First-principles data

Mn5Si3-type Zr5Si3 in P63/mcm was studied in revPBE+D3, where its E_f equals -0.9 eV per atom. Experimentally, it has a formation enthalpy of -613 kJ/mol, or -0.794 eV/atom. Within LDA, rhombohedral Bi2Se3 in R-3m is found to have an E_f of -0.4 eV per atom. Measurements on Bi2Se3 (R-3m) find a formation enthalpy of -33.5 kcal/mol (298 K, high-temperature calorimetry). SrO2 in I4/mmm was studied in HSEsol, where its E_f equals -2.0 eV per atom. Experimentally, SrO2 (I4/mmm) has a formation enthalpy of -156.4 kcal/mol, or -2.261 eV/atom (single crystal, 298 K). B19 TiPd in Pmma was studied in rVV10, where its E_f equals -0.5 eV per atom.